First-principles data

Compound; Symmetry; System; Theory; Remark; Result
tetragonal Ti₂HfGe₂(101) surface; P4/mbm; 12.2 Å thick layer; PBEsol; -; density of states within about 0.2 eV of the Fermi level 0.869 states/eV per atom
hexagonal AlTi₄SiC₂; P-6m2; Hf_Ti defect (site 1 of 2), 1/16 substitution; PBEsol; -; substitution energy 0.25 eV
Au; Fm-3m; Cd substituting for Au, 1 in 27; r2SCAN; -; "lattice constant a 4.130 Å; mean distance from the doped site to its 12 nearest neighbours 2.918 Å; change in volume per atom 0.497 %"
monoclinic OsClBr₃; Cc; Fe_Os defect, 1/6 substitution; HSE06; doubtful: it includes the strain energy of another functional's geometry; substitution energy -1.97 eV
rhombohedral CaSbF₆; R-3; -; SG4; -; calculated band gap 0.00 eV
Zr4Se2TeS5; Cm; -; rVV10; -; "hole mass (harmonic mean over directions) 0.364 m_e; shear modulus (Hill average) 21.13 GPa; Young's modulus (Hill average) 52.45 GPa; highest zone-centre vibration of the computed cell 303.5 cm⁻¹; energy of mixing from Zr2SeTe3 and Zr2SeS3 in the Pm structure 9.266 meV/atom; Poisson's ratio (Hill average) 0.241"
monoclinic Ge₂TeS₃; C2; -; r2SCAN; -; elastic Debye temperature 210.0 K
trigonal NaGeBiTe₃; P3m1; neutral Biᵢ defect, 24-site supercell, all Δμ = 0 relative to the elemental phases; PBEsol; -; defect formation energy 2.61 eV
monoclinic Ga₂ZnLa₂; C2/m; neutral Hᵢ defect, 30-atom supercell; LDA; -; density of states within about 0.4 eV of the Fermi level 0.680 states/eV per atom
tetragonal Ni₂Pt₄CoFe(100) surface; I4/mmm; 7.6 Å thick layer; MACE-MPA-0 (machine-learned potential); -; surface energy 2.02 J/m2
tetragonal Ga₂ZnPdLa(100) surface; I-4m2; 6.5 Å thick layer; HSE12s; -; density of states within about 0.2 eV of the Fermi level 0.541 states/eV per atom
V-phase AlSc₂Si₂(100) surface; -; 13.1 Å thick layer; r2SCAN+rVV10; doubtful: it includes the strain energy of another functional's geometry; surface energy 1.71 J/m2
orthorhombic HgCd₂S₂Te(100) surface; Imm2; 12.9 Å thick layer; HISS; -; calculated smallest direct gap 2.227 eV
orthorhombic Al₂Pd₅Np; Fmmm; -; MS0; -; "density of states within about 0.4 eV of the Fermi level 0.562 states/eV per atom; largest spin moment on one atom 3.267 μB"
tetragonal AlGaCo₂Ir₂Ti₂; P-4m2; neutral Co_Ti defect (site 1 of 2), 32-site supercell, all Δμ = 0 relative to the elemental phases; PBEsol; -; defect formation energy 2.25 eV
hexagonal IrLaGe; P6₃/mmc; neutral Hᵢ defect, 24-atom supercell; r2SCAN; -; density of states within about 0.4 eV of the Fermi level 0.724 states/eV per atom